With GGA-PBEsol, we obtain for Fe3B in Pnma (+1% biaxial strain in the (010) plane) a V/N of 9.3 Å³/atom.

Calculations on Co2Pt4AuPd in P4mm with r²SCAN yield a V/N of 14.6 Å³/atom.

With PET-OMat-S (machine-learned potential), we obtain for Cd3Be2Se3Te2 in R3m a lowest ω_opt(Γ) (< 0 if imaginary) of 22.95 cm^-1.

Calculations on C2Br6Se in P21/m (at 3 GPa) with rev-vdW-DF2 (remark: doubtful) yield a m_e* of 0.95 m_0.

With SevenNet-0 (machine-learned potential), we obtain for W4HfSi3C8 in P3m1 a V/N of 12.3 Å³/atom.

Calculations on ZrMoS2Te2 in P-6m2 with LDA yield an electronic density of states near the Fermi level (within about 0.2 eV) of 0.606 states/eV per atom.

Calculations on CuPdPtNi in F-43m with AM05 yield an electronic density of states near the Fermi level (within about 0.2 eV) of 1.253 states/eV per atom, a ⟨v_F⟩ of 2.055 10⁵ m/s, a spin polarisation of the electronic states near the Fermi level of -54.01 % and a largest local magnetic moment (spin contribution) of 0.792 μB.

With r²SCAN, we obtain for IrScBaO6 in P312 an electronic density of states near the Fermi level (within about 0.2 eV) of 0.523 states/eV per atom, a spin polarisation of the electronic states near the Fermi level of 99.98 % and a largest local magnetic moment (spin contribution) of 1.094 μB.

With HSE06+D3, we obtain for C4H8N2O2Se in P-1 (uniaxial strain ε = -1.5% along [010]) a computed E_g^dir of 3.499 eV, a directionally averaged hole effective mass (harmonic mean) of 3.786 m_0 and a σ (uniaxial, tension positive) of -0.107 GPa.

Calculations on Be5Hg3S7Se in P3m1 ((10-10)-plane biaxial strain: +2.4%, cell clamped out of plane) with r²SCAN yield a strain energy per atom of 12.21 meV/atom and an average of the two in-plane principal stresses (tension taken as positive) of 4.250 GPa.

Calculations on InCu2BaSe3S in Cm with r²SCAN yield a distance from barium to the closest atom in its first coordination shell of 3.170 Å and a distance from barium to the furthest atom in its first coordination sphere of 3.358 Å.

With TPSS, we obtain for ZnPtO3 in Cmmm a m_e* of 0.61 m_0.